DFT results

B3LYP-D4/C-PCM predicts that the reaction of HF with Si(NH2)3–CH2SiH3 (model compound for SiCN) that cleaves the Si–C linkage in aqueous solution (3 additional explicit water molecules, 1 M etchant, associative mechanism) (remark: this method missed its lab check; probably overstates the barrier, as another protonated group would leave first) has a free energy difference at 25 °C between the two points that fix the ωB97M-V barrier (upper minus lower) of 151.4 kJ mol⁻¹.
B3LYP-D4/C-PCM predicts that the aqueous cleavage of the Ge-O bond of Ge(OH)3-OSi(OH)3 (a cluster model of SiGe's oxide) by HF (3 further explicit waters, etchant at 1 mol/L, associative path) (remark: this method missed its lab check) has a free energy difference at 25 °C between the two points that fix the ωB97M-V barrier (upper minus lower) of 19.1 kJ mol⁻¹.
B3LYP-D4/C-PCM gives aqueous-phase hydrolysis by H2O of the Si–O bond of the SiO_xN_y model cluster Si(NH2)(OH)2-OSiH3 (associative pathway in pure water, 3 extra explicit H2O) (remark: this method missed its lab check; probably overstates the barrier, as another protonated group would leave first) a free energy difference at 25 °C between the two points that fix the ωB97M-V barrier (upper minus lower) of 55.0 kJ mol⁻¹.
B3LYP-D4/C-PCM gives aqueous-phase silicon–oxygen bond cleavage by H3PO4 in hydrogen silsesquioxane modeled as the SiH3–OSiH3 cluster (with 3 extra water molecules treated explicitly, 1 mol L⁻¹ etchant, direct pathway involving no adduct) (remark: this method missed its lab check; a lower path may exist) a free energy difference at 25 °C between the two points that fix the ωB97M-V barrier (upper minus lower) of 69.6 kJ mol⁻¹.